compound	system	theory	W partial atomic charge (IAO) [e]	mean IAO partial charge on the F ligands [e]	IAO charge on the oxo ligand [e]	OH ligand charge (IAO) [e]	partial charge on the most positive H atom from intrinsic atomic orbital analysis [e]	spin population ρs(W)
WOF5(OH)³⁻ ion in water solution	pentagonal bipyramidal, doublet	ωB97M-V/SMD//B3LYP-D4 with no outer waters	2.06	-0.69	-1.04	-0.56	0.371	0.82